Calculated properties

Task: estimate the transition-state theory on ωB97M-V//PBE0-D3(BJ) result for the gas-phase reaction ZnH(NH2) → Zn + NH3 (remark: not checked against measurements; spin-contaminated).
Answer: log10 of the first-order rate coefficient at the high-pressure limit, in s⁻¹, at 200 °C -17.9, log10 of the first-order rate coefficient at the high-pressure limit, in s⁻¹, at 300 °C -12.4 and log10 of the first-order rate coefficient at the high-pressure limit, in s⁻¹, at 400 °C -8.6

Task: estimate the transition-state theory on r2SCAN-D4//ωB97M-V result for the gas-phase reaction Ag(OEt) → Ag(OH) + C2H4 (remark: not checked against measurements; the program warned about an electronic state).
Answer: log10 of the first-order rate coefficient at the high-pressure limit, in s⁻¹, at 200 °C -6.5, log10 of the first-order rate coefficient at the high-pressure limit, in s⁻¹, at 300 °C -3.1 and log10 of the first-order rate coefficient at the high-pressure limit, in s⁻¹, at 400 °C -0.7

Q: What does transition-state theory on ωB97M-V//PBE0-D3(BJ) give for the gas-phase reaction SeH(NHtBu) → SeH(NH2) + Me2C=CH2 (remark: not checked against measurements; unsure, as CCSD(T) disagrees)?
A: The log10 of the first-order rate coefficient at the high-pressure limit, in s⁻¹, at 200 °C is -18.1, the log10 of the first-order rate coefficient at the high-pressure limit, in s⁻¹, at 300 °C is -12.6 and the log10 of the first-order rate coefficient at the high-pressure limit, in s⁻¹, at 400 °C is -8.6.

Task: estimate the transition-state theory on PBE0-D3(BJ) result for the gas-phase reaction WHCl3 → WCl2 + HCl (remark: not checked against measurements; the products need a change of spin).
Answer: log10 of the first-order rate coefficient at the high-pressure limit, in s⁻¹, at 200 °C -19.7, log10 of the first-order rate coefficient at the high-pressure limit, in s⁻¹, at 300 °C -13.8 and log10 of the first-order rate coefficient at the high-pressure limit, in s⁻¹, at 400 °C -9.6

Task: estimate the transition-state theory on CCSD(T)//PBE0-D3(BJ) result for the gas-phase reaction GeH3(SMe) → GeH2 + MeSH (remark: not checked against measurements).
Answer: log10 of the first-order rate coefficient at the high-pressure limit, in s⁻¹, at 200 °C -8.4, log10 of the first-order rate coefficient at the high-pressure limit, in s⁻¹, at 300 °C -4.5 and log10 of the first-order rate coefficient at the high-pressure limit, in s⁻¹, at 400 °C -1.8

Q: What does transition-state theory on ωB97M-V//PBE0-D3(BJ) give for the gas-phase reaction SbH2(OMe) → SbH + MeOH (remark: not checked against measurements; the products need a change of spin)?
A: The log10 of the first-order rate coefficient at the high-pressure limit, in s⁻¹, at 200 °C is -8.6, the log10 of the first-order rate coefficient at the high-pressure limit, in s⁻¹, at 300 °C is -4.8 and the log10 of the first-order rate coefficient at the high-pressure limit, in s⁻¹, at 400 °C is -2.0.

Task: estimate the transition-state theory on ωB97M-V//PBE0-D3(BJ) result for the gas-phase reaction MoHCl3(PMe3)2 → MoCl2(PMe3)2 + HCl (remark: not checked against measurements; the products need a change of spin).
Answer: log10 of the first-order rate coefficient at the high-pressure limit, in s⁻¹, at 200 °C -5.5, log10 of the first-order rate coefficient at the high-pressure limit, in s⁻¹, at 300 °C -2.1 and log10 of the first-order rate coefficient at the high-pressure limit, in s⁻¹, at 400 °C 0.2

Q: What does transition-state theory on PBE0-D3(BJ) give for the gas-phase reaction GeH3(iPr) → GeH2 + C3H8 (remark: not checked against measurements)?
A: The log10 of the first-order rate coefficient at the high-pressure limit, in s⁻¹, at 200 °C is -12.8, the log10 of the first-order rate coefficient at the high-pressure limit, in s⁻¹, at 300 °C is -8.2 and the log10 of the first-order rate coefficient at the high-pressure limit, in s⁻¹, at 400 °C is -4.9.

Task: estimate the transition-state theory on CCSD(T)//PBE0-D3(BJ) result for the gas-phase reaction Y(OMe)3 → YH(OMe)2 + HCHO (remark: not checked against measurements; the saddle lies below the separated products).
Answer: log10 of the first-order rate coefficient at the high-pressure limit, in s⁻¹, at 200 °C -11.2, log10 of the first-order rate coefficient at the high-pressure limit, in s⁻¹, at 300 °C -6.1 and log10 of the first-order rate coefficient at the high-pressure limit, in s⁻¹, at 400 °C -2.5

Q: What does transition-state theory on r2SCAN-D4//PBE0-D3(BJ) give for the gas-phase reaction Se(NEtMe)2 → Se(NHMe)(NEtMe) + C2H4 (remark: not checked against measurements)?
A: The log10 of the first-order rate coefficient at the high-pressure limit, in s⁻¹, at 200 °C is -13.9, the log10 of the first-order rate coefficient at the high-pressure limit, in s⁻¹, at 300 °C is -9.2 and the log10 of the first-order rate coefficient at the high-pressure limit, in s⁻¹, at 400 °C is -5.8.

Task: estimate the transition-state theory on PBE0-D3(BJ) result for the gas-phase reaction AlMe2(OiPr) → AlMe2(OH) + propene (remark: not checked against measurements).
Answer: log10 of the first-order rate coefficient at the high-pressure limit, in s⁻¹, at 200 °C -15.2, log10 of the first-order rate coefficient at the high-pressure limit, in s⁻¹, at 300 °C -10.1 and log10 of the first-order rate coefficient at the high-pressure limit, in s⁻¹, at 400 °C -6.5